First-principles data

orthorhombic Ni5AsTe2 (space group Fmmm) was studied in r2SCAN+D3(BJ), where its lattice parameter along the a axis equals 5.250 angstrom, its lattice parameter b equals 5.256 angstrom, its lattice constant c equals 18.46 angstrom, its density equals 8.132 g/cc and its mean NN distance equals 2.462 angstrom.
Within hybrid DFT (HSE06), a (001)-oriented slab of AlW (~12 Å thick ({100} of the parent cubic lattice), outermost Al replaced by Si) is found to have a workfunction of 4.4 eV.
Within DFT (PBEsol), La6In2N (space group Fm-3m) is found to have a density of states within about 0.4 eV of the Fermi energy of 1.048 states/eV per atom.
tetragonal CuFe2TiZr2 (space group I4/mmm) was studied in MS2 (remark: doubtful: it includes the strain energy of another functional's geometry), where its energy relative to the composition-weighted average of Zr3Fe2Cu and Ti3Fe2Cu in their P4/mmm forms equals 38.74 meV per atom.
D022 Pd3V (space group I4/mmm) was studied in DFT (r2SCAN), where its lattice parameter along the a axis equals 3.846 angstrom and its lattice constant c equals 7.805 angstrom. Experiment gives it a = 3.847, c = 7.753 Å (D022).
a tetragonal AgSbS2(100) slab (space group P4mm) (11.0-Å-thick slab) was studied in hybrid DFT (HSE06) (remark: doubtful: it includes the strain energy of another functional's geometry), where its E_surf equals 0.0 J m⁻².
BaSrO2 (space group Cmmm) was studied in optPBE-vdW, where its volume per atom equals 25 Å3/atom.
The (001) surface of Sr2Au (space group Pnnm) (9.0 Å film) was studied in BLYP, where its density of states within about 0.2 eV of the Fermi energy equals 0.738 states/eV per atom.
Within hybrid DFT (HSE06), a cubic AlRuCrHf(110) slab (space group F-43m) (19.8-Å-thick slab) (remark: doubtful) is found to have a magnetic moment per atom of 0.4 μB per atom.
A neutral C interstitial in Ru5Pt7 (space group Cm) (36-atom cell) was studied in DFT (PBEsol), where its density of states within about 0.4 eV of the Fermi energy equals 1.010 states/eV per atom.
Within r2SCAN+D3(BJ), monoclinic Bi4SeS3Cl4 (space group Pm) is found to have a density of 6.032 g/cc, a mean NN distance of 2.735 angstrom, a lattice parameter along the a axis of 7.729 angstrom, a lattice parameter b of 4.000 angstrom, a lattice constant c of 10.27 angstrom and a β (conventional cell) of 90.60 degrees.
Pb at the Sn position in hexagonal Sn3Zr5C (space group P63/mcm) (1 out of 12) was studied in DFT (r2SCAN), where its lattice parameter along the a axis equals 8.490 angstrom, its lattice constant c equals 5.857 angstrom, its avg. dopant–NN distance (13 neighbors) equals 3.232 angstrom and its relative change in volume per atom equals 0.310 %.
an orthorhombic Sn2STe(010) slab (space group Pmc21) (4.6-Å-thick slab) was studied in DFT (r2SCAN) (remark: doubtful: the cells may differ in a second way, such as a distortion that only some of them made, so their differences needn't come from the stated change), where its E_surf equals 0.2 J m⁻².
Ir at the Pt position (11-fold site) in trigonal Pt2Si (space group P31m) (1 out of 18) was studied in DFT (r2SCAN), where its substitution energy E_sub equals 0.6 eV.
Within DFT (LDA), Cr12SnSi3 (space group Fm-3) is found to have a calculated E_g of 0.0 eV.
Within N12, rhombohedral NiCo (space group R-3m) is found to have a magnetic moment per atom of 1.1 μB per atom. As measured, NiCo (Fm-3m) has a saturation moment per atom of 1.2 μB (extrapolated to 0 K and infinite field, magnetic induction).
The (010) surface of HgZn2SSe2 (space group Cm) (4.0 Å film) was studied in WC, where its ionization potential equals 5.7 eV.
rhombohedral Sn2S3 (space group R-3) was studied in AK13, where its m_h* (harmonic average over directions) equals 1.206 m0.
N at the S position in cubic Mn2CuS4 (space group Fd-3m) (with 12.5% nitrogen) was studied in hybrid DFT (HSE06), where its total spin moment per cell equals 13 μB and its highest spin moment of any atom equals 3.539 μB.
Within hybrid DFT (HSE06), Br substituting for Te (site 1 of 2) in Cd2Hg2SeTe3 (space group Pmm2) (1 in 12) is found to have a calculated largest spacing between adjacent energy levels near the Fermi level of 0.523 eV and a calculated gap between the highest occupied and lowest unoccupied levels of 0.000 eV.
Within DFT (PBEsol), Ti at the Ge position in tetragonal GeSe2 (space group I-42d) (1 out of 16) is found to have a substitution energy E_sub of -1.6 eV.
Within SCAN+rVV10, a two-dimensional structure of monoclinic CoSI (space group C2/m) (2 ML) is found to have an ionization potential of 5.3 eV.
tetragonal Al5Pd4Mn (space group P4/mmm) was studied in PBEsol+DMFT, where its calculated E_g equals 0.0 eV.
Within DFT (r2SCAN), an orthorhombic VTi2Si6(001) slab (space group C222) (12.9-Å-thick slab) is found to have a mean NN distance of 2.519 angstrom, a slab thickness between the outermost nuclei of 10.89 angstrom and a shortest interatomic distance d_min of 2.498 angstrom.